Within r2SCAN meta-GGA, a sheet of TaMo3S8 (on the lattice of TaMo3Se8) is found to have a work function φ of 6.1 eV.
Within AM05, a 2D sheet of FeCl2 is found to have a work function φ of 5.3 eV.
Within r2SCAN meta-GGA, a 2D sheet of MnOBr is found to have a work function φ of 6.2 eV.
Within r2SCAN meta-GGA, a 2D sheet of LaTe3 (same cell size and shape as ThTe3) is found to have a work function φ of 5.7 eV.
A 2D sheet of ordered NbSe1.5Te0.5 (isotropic in-plane strain of +1%) was studied in GGA-PBE (remark: doubtful), where its work function φ equals 5.4 eV.
Within GGA-PBE, a 2D sheet of TaSe2 is found to have a work function φ of 5.4 eV.
A 2D sheet of CuSe was studied in GGA-PBEsol, where its work function φ equals 5.6 eV.
Within r2SCAN meta-GGA, a 2D sheet of HfWS2Se2 is found to have a work function φ of 5.2 eV.
A 2D sheet of Nb2Mo2S5Se3 was studied in r2SCAN+rVV10, where its work function φ equals 6.0 eV.
A sheet of VSn2S6 (+1% biaxial strain in its plane) was studied in GGA-PBE (remark: doubtful), where its work function φ equals 5.9 eV.
A 2D sheet of Nb2CO2 was studied in r2SCAN meta-GGA, where its work function φ equals 5.7 eV.
A 2D sheet of GeSSe (uniaxially strained in-plane by -1.2%, normal to a shortest lattice vector) was studied in PW91 (remark: doubtful), where its work function φ equals 5.6 eV.
Within GGA-PBEsol, a 2D sheet of TaMoS2Se2 is found to have a work function φ of 5.7 eV.
Within GGA-PBEsol, a 2D sheet of HfSeTe (isotropic in-plane strain of +1%) is found to have a work function φ of 4.8 eV.
Within r2SCAN meta-GGA, a 2D sheet of NbSn3S8 is found to have a work function φ of 5.9 eV.
A 2D sheet of TaMoS4 was studied in r2SCAN meta-GGA, where its work function φ equals 6.1 eV.
Within rSCAN, a 2D sheet of SnMoS4 is found to have a work function φ of 6.2 eV.
A 2D sheet of NbPtS2Se2 was studied in GGA-PBEsol, where its work function φ equals 5.0 eV.
A 2D sheet of TiSnSe4 (isotropic in-plane strain of +0.75%) was studied in GGA-PBE, where its work function φ equals 5.9 eV.
Within GGA-PBE, a 2D sheet of VSe2 (isotropic in-plane strain of +2.4%) (remark: not the ground state) is found to have a work function φ of 5.1 eV.
A 2D sheet of TaNbMo2Se8 (+1.5% in-plane uniaxial strain perpendicular to the shortest lattice vector, other dimensions fixed) was studied in DFT-LDA, where its work function φ equals 5.7 eV.
A 2D sheet of SnGeBi4Se8 (isotropic in-plane strain of +0.5%) was studied in GGA-PBE (remark: doubtful), where its work function φ equals 5.7 eV.
Within WC, a 2D sheet of ordered ReS0.5Se1.5 (remark: doubtful) is found to have a work function φ of 4.4 eV.
Within GGA-PBEsol, a 2D sheet of CoBr2 is found to have a work function φ of 5.7 eV.
Within MS2, a 2D sheet of HfZrBi2Br2 is found to have a work function φ of 4.3 eV.
A 2D sheet of ZrSnSSe3 was studied in GGA-PBE (remark: doubtful), where its work function φ equals 5.9 eV.
Within DFT-LDA, a 2D sheet of PdTaNbSe6 (same cell size and shape as PdTaNbS6) is found to have a work function φ of 5.2 eV.
A 2D sheet of FeSe (isotropic in-plane strain of +1.5%) was studied in GGA-PBEsol (remark: doubtful), where its work function φ equals 4.4 eV.
Within DFT-LDA, a 2D sheet of VTe2 (same cell size and shape as TaTe2) is found to have a work function φ of 4.9 eV.
Within DFT-LDA, a 2D sheet of NiCoSeTe (remark: doubtful: it relaxed to a cell whose proportions differ from the given one's by over 8%) is found to have a work function φ of 4.4 eV.
Within GGA-PBEsol, a 2D sheet of FeCoO4 is found to have a work function φ of 7.4 eV.
Within GGA-PBEsol, a 2D sheet of CrTe2 (uniaxially strained in-plane by +1%, normal to a shortest lattice vector) is found to have a work function φ of 5.1 eV.